Simulation summary

formula, symmetry, functional, result
Y2MoO4(SeO3)2, P-1, r2SCAN meta-GGA, atomic volume 13.5 Å³/atom
Pd3NiTe2, "Ibam, #72", r2SCAN meta-GGA, per-atom electron population of the occupied Te(5p) states 4.1; occupied Te 5p band centre relative to E_F -4.59 eV
TaSn2Tl3S6, "C2/m, #12", r2SCAN+rVV10, calculated smallest direct gap 0.65 eV; calculated E_g (with SOC) 0.49 eV
Ag3Ba2P4, "Ibam, #72", r2SCAN meta-GGA, "resistivity × MFP, worst axis 38.5 ×10⁻¹⁶ Ω m²"
Ga5Au4Y2, "Fmmm, #69", r2SCAN meta-GGA, mean net atomic charge of Y from Bader analysis 1.72 e; mean net atomic charge of Au from Bader analysis -0.96 e; mean net atomic charge of Ga from Bader analysis 0.08 e
Ca2SrTe3, "Immm, #71", HSE06 hybrid DFT, calculated smallest direct gap 3.06 eV; calculated E_g (with SOC) 2.03 eV; calculated lowest direct bandgap including spin-orbit interaction 2.81 eV
Au3Pd2La, "P6/mmm, #191", r2SCAN meta-GGA, interband imaginary permittivity ε″ at 0.5 eV 85; interband imaginary permittivity ε″ at 0.75 eV 89; interband imaginary permittivity ε″ at 1 eV 55; interband imaginary permittivity ε″ at 1.25 eV 31; interband imaginary permittivity ε″ at 1.5 eV 21; interband imaginary permittivity ε″ at 2 eV 18
Sc3AsTe2, "C2/m, #12", r2SCAN meta-GGA, Sc 3d PDOS at E_F (states/eV/Sc atom) 1.03; As 4s PDOS at E_F (states/eV/As atom) 0.004; As 4p PDOS at E_F (states/eV/As atom) 0.035; Te 5s PDOS at E_F (states/eV/Te atom) 0.004; Te 5p PDOS at E_F (states/eV/Te atom) 0.065
VSnSbO6, "P-31c, #163", r2SCAN+U, bulk elastic modulus 206 GPa
InScMnTe3, "Cmcm, #63", r2SCAN+rVV10, mean net atomic charge of Mn from Bader analysis 0.84 e; mean net atomic charge of Sc from Bader analysis 1.68 e; mean net atomic charge of In from Bader analysis 0.58 e; mean net atomic charge of Te from Bader analysis -1.03 e
Cs2SrPbCl6, Fm-3m, r2SCAN shifted to the HSE06 gap + SOC, refractive index in the long-wavelength limit 1.72; high-frequency dielectric constant 2.97; refractive index at a wavelength of 589 nm 1.76; Abbe coefficient 27; direct-transition absorption onset at α = 1 × 10⁴ cm⁻¹ 4.47 eV; calculated offset of the absorption onset above the band gap 0.00 eV
Ti6SiN4, "Cmcm, #63", r2SCAN meta-GGA, "resistivity × MFP, worst axis 18.4 ×10⁻¹⁶ Ω m²"
ScLiCs2Cl6, "R-3m, #166", r2SCAN+rVV10, mean net atomic charge of Cs from Bader analysis 0.88 e; mean net atomic charge of Li from Bader analysis 0.91 e; mean net atomic charge of Sc from Bader analysis 2.01 e; mean net atomic charge of Cl from Bader analysis -0.78 e
AuIr2Y4, "R-3m, #166", r2SCAN meta-GGA, interband imaginary permittivity ε″ at 3 eV 9.0; interband imaginary permittivity ε″ at 5 eV 11
CuRb4Si2O7, "P-1, #2", r2SCAN+U, largest on-site spin moment (sphere-integrated) 0.63 Bohr magnetons
Ag2GeSiSe4, "Pmn21, #31", r2SCAN+rVV10, per-atom electron population of the occupied Se(4p) states 4.6; occupied Se 4p band center relative to the valence band maximum -3.05 eV